Simulation summary

Within r2SCAN, Si at the coincidence interface of Ru(0001) with Ti(0001) (substituting on the most open Ru site, one solute atom per 1.01 nm², matched at 16:13 surface cells, rotated by 13.9°, Ti strained by 2.2% and 2.2%) (remark: not checked against measurements; an idealized interface, with no sites tried inside the Ti; a lower structure may exist) is found to have an impurity segregation energy with respect to the substitutional position in bulk Ru (negative = attractive) of -0.66 eV.

Zr at the (11-23)[1-100] symmetric tilt grain boundary in hcp Ru (substituting for Ru 0.6 Å from the boundary plane, one solute atom per 0.83 nm²) was studied in r2SCAN (remark: this method missed its lab check), where its impurity segregation energy with respect to the substitutional position in bulk Ru (negative = attractive) equals -1.12 eV.

germanium at the coincidence interface joining Ru(0001) to bcc Ta(110) (interfacial solute density of one atom per 0.76 nm², 6:5 surface cells in coincidence at 19.5°, tantalum layer strained by 0.2% and -1.8%) was studied in RPBE (remark: not checked against measurements; an idealized interface, with no sites tried inside the Ta), where its segregation energy at the most stable site, relative to a substitutional site in bulk Ru (negative = favorable segregation) equals -0.47 eV.

Ag at the coincidence interface of Ru(0001) with N-terminated WC-type TaN(0001) (substituting on the most compressed Ru site, one solute atom per 1.01 nm², matched at 16:13 surface cells, rotated by 13.9°, TaN strained by 2.2% and 2.2%) was studied in r2SCAN (remark: not checked against measurements; an idealized interface, with no sites tried inside the TaN), where its impurity segregation energy with respect to the substitutional position in bulk Ru (negative = attractive) equals -0.75 eV.

Ni at the Ru(0001)/TiN(111) coincidence interface with N-terminated TiN (solute coverage 1 atom per 1.01 nm², 16:13 coincidence cell, 13.9° rotation, TiN strained 0.3% and 0.3%) was studied in RPBE (remark: not checked against measurements; an idealized interface, with no sites tried inside the TiN), where its segregation energy at the most stable site, relative to a substitutional site in bulk Ru (negative = favorable segregation) equals -0.47 eV.